PBEsol ΔSCF on r2SCAN+rVV10 geometries gives a surface Ga atom (bonded to 5 O; 1.6 Å below the adsorbate-free surface's top heavy atom) beside reacted SiH(NMe2)3 (split into C4H12N2Si (on Ga and O), H (on Ga) and C2H6N (on Ga)) on clean β-Ga2O3(010) slab (adsorbed at an areal density of 0.73/nm²) (remark: its lab check passed, but had no case like this; the surface is metastable, as it has a lower form; its calibration, in a metal, may not carry over; other products may be lower) an E_B(Ga 2p3/2) (adsorbate-free surface E_vac = 0, calibrated to one experimental line) of 1122.86 eV.